First-principles data

r²SCAN gives Pt8Sn (space group I4/mmm) a bulk modulus of 252 GPa.
r2SCAN+rVV10 shifted to the HSE06 gap predicts that Rb3Tl3CdBr8 (space group R-3m, No. 166) has a n(E ⊥ c) at 589 nm of 1.87 and a refractive index at 589 nm for light polarized along c of 1.90.
r²SCAN gives CuInHfSeS2 (space group Cmcm, No. 63) an average Cu Bader charge of 0.39 e, an average In Bader charge of 0.74 e, an average Hf Bader charge of 2.16 e, an average Se Bader charge of -1.01 e and an average S Bader charge of -1.14 e.
r²SCAN predicts that SrCa2Rh6P6 (space group Immm) has a formation enthalpy of -1.03 eV per atom.
r2SCAN+rVV10 gives CsIn2Bi2 (space group I4/mmm, No. 139) a ħω_p of 3.45 eV, a r.m.s. Fermi speed of 10.2 ×10⁵ m/s, a product of resistivity and mean free path of 43.1 ×10⁻¹⁶ Ω m², an ω_p,min of 0.97 eV, a largest principal value of ω_p of 4.17 eV and a ρλ product along the best axis of 29.6 ×10⁻¹⁶ Ω m².
r2SCAN+rVV10 gives C10H12O3 (space group P-1, No. 2) an atomic volume of 8.7 Å3/atom.
r²SCAN gives La3NiAlS7 (space group P63, No. 173) an electron effective mass in the ab plane of 10 m₀ and an electron effective mass m_e* along the c direction of 3.5 m₀.
r²SCAN gives Sc4TiAu5 (space group P4/mmm, No. 123) a first-neighbor distance r(Ti–Au) of 2.86 Å and a first-neighbor distance r(Sc–Au) of 2.90 Å.
r²SCAN gives SrAg2BSe4 (space group I222, No. 23) an intensity reflection coefficient at 450 nm of 23 %, an intensity reflection coefficient at 550 nm of 14 %, an intensity reflection coefficient at 633 nm of 12 % and an intensity reflection coefficient at 650 nm of 13 %.
r²SCAN gives Li2PtGa (space group F-43m, No. 216) an intensity reflection coefficient at 450 nm of 62 %, an intensity reflection coefficient at 550 nm of 76 %, an intensity reflection coefficient at 633 nm of 85 % and an intensity reflection coefficient at 650 nm of 87 %.
r2SCAN+rVV10 gives KBiZnSe3 (space group P21/m, No. 11) a 3p orbital population per K atom (occupied states) of 6.0, an occupied K 3p band centre relative to the VBM of -13.39 eV, a 6s orbital population per Bi atom (occupied states) of 2.0, an occupied Bi 6s band centre relative to the VBM of -9.85 eV, a 6p orbital population per Bi atom (occupied states) of 2.3 and a 3d orbital population per Zn atom (occupied states) of 10.
r²SCAN predicts that MnRhIrGa (space group F-43m) has a logarithmic volume derivative of the magnetic moment of 0.48 and a bulk modulus of 217 GPa.